Calculated properties

Formula; Space group; Method; e-ph coupling parameter for 0.05 excess electrons per atom using the r²SCAN functional; r2SCAN logarithmically averaged phonon energy ħω_log with 0.05 added electrons per atom [meV]; Superconducting critical temperature Tc at an electron doping of 0.05 per atom (anisotropic theory, r2SCAN) [K]; r2SCAN-calculated critical temperature for superconductivity at an electron doping level of 0.05 per atom [K]
Cu2HgO4; I41/a, tetragonal; r²SCAN; 0.136; 29.0; 0.0; 0.0
Ag2O4Zn; I41/amd, tetragonal; r²SCAN; 0.435; 20.8; 2.6; 1.3
spinel CdO4Rh2; -; r²SCAN; 0.325; 25.4; 0.2; 0.2
BiCaLi; Pnma, orthorhombic; r²SCAN; 0.15; 14.7; 0.0; 0.0
BiInO4; Cmmm; r²SCAN; 0.296; 38.0; 0.2; 0.2
InS3Sc; Cmc21, orthorhombic; r²SCAN; 0.42; 13.4; 0.6; 0.6